With HSE06, we obtain for the (010) face of Ta-Co-Al compound TaCo6Al5 in Cmmm, orthorhombic (d_slab = 12.2 Å) (remark: doubtful: it includes the strain energy of another functional's geometry) a surface energy of 1.96 J m⁻².

Calculations on the (110) face of V-W-Cr compound VW3Cr4 in P4/mmm, tetragonal (d_slab = 10.5 Å) with r2SCAN yield a nearest-neighbor distance averaged over all atoms of 2.515 Å, an extent of the slab's atomic coordinates along the surface normal of 8.433 Å and a minimum interatomic distance of 2.443 Å.

Calculations on CuIn2Se3Cl (010) in Cm, monoclinic (d_slab = 10.2 Å) with HSE06 yield a calculated bandgap energy of 1.86 eV.

With r2SCAN, we obtain for a neutral native Te interstitial in Ge7S2SeTe4 in Cm, monoclinic (vs. pure elements, 42 atoms/cell) (remark: doubtful: it includes the strain energy of another functional's geometry) an E_form of 2.61 eV.

Calculations on the (11-20) face of Co-Ni compound Co3Ni in R-3m, rhombohedral (d_slab = 3.7 Å) with HSE03 yield a calculated bandgap energy of 0.00 eV.

Calculations on the manganese aluminum cadmium silicide Mn3Al8CdSi in Cm, monoclinic (two solute atoms far from each other) with HSE06 (remark: doubtful: it includes the strain energy of another functional's geometry) yield an energy of the pair relative to the two isolated defects of -5.103 eV.

With PBEsol, we obtain for the (001) surface of La3Co in Pnma (13.0 Å film) a DOS within ~0.2 eV of EF of 1.198 states/eV per atom.

Calculations on B replacing C in titanium tantalum carbide TiTa2C2 in C2/c, monoclinic (1 of 12 replaced) with HSE06 yield a substitutional energy of 0.68 eV.

With HSE06, we obtain for neutral antisite Au on the Cu sublattice (site 1 of 7) in Rh-Au-Cu compound RhAuCu14 in Amm2, orthorhombic (vs. pure elements, 48 atoms/cell) (remark: doubtful: it includes the strain energy of another functional's geometry) an E_form of 0.05 eV.

With HSE06, we obtain for the (010) face of barium zinc oxide BaZnO2 in Pna2_1, orthorhombic (d_slab = 11.0 Å) a nearest-neighbor distance averaged over all atoms of 2.067 Å, an extent of the slab's atomic coordinates along the surface normal of 9.611 Å and a minimum interatomic distance of 1.881 Å.

With r2SCAN+rVV10, we obtain for Sb2ScAlO6 in R3m a volume of 12.9 Å³ per atom.

With PBEsol, we obtain for the Ag-Sn compound Ag8Sn3 in C2/m, monoclinic a lowest optical phonon frequency at Γ (imaginary shown as negative) of 44.87 cm-1.

Calculations on vanadium replacing Ga in Mn-Ga compound MnGa4 in R-3m, rhombohedral (1 of 24 replaced) with HSE06 yield a DOS within ~0.4 eV of EF of 0.218 states/eV per atom, a spin polarization P close to the Fermi level of -5.65 %, a total magnetization of the cell of 2.631 μ_B and a largest local magnetic moment (spin contribution) of 2.649 μ_B.

Calculations on the (101) face of Hf-Ti-Zn compound Hf4TiZn5 in P4/mmm, tetragonal (d_slab = 9.5 Å) with HSE06 yield a surface energy of 2.09 J m⁻².

Calculations on the Mn-Fe-Pt-Ni compound Mn5FePt2Ni8 in P-1, triclinic with r2SCAN (remark: doubtful) yield an E_form of -0.25 eV per atom.

Calculations on a (100) film of Ag-Zn compound Ag4Zn5 (t_film ≈ 8 Å, surface ∥ parent {110}_cubic, outermost Ag → Mg) with HSE06 yield a WF of 3.63 eV.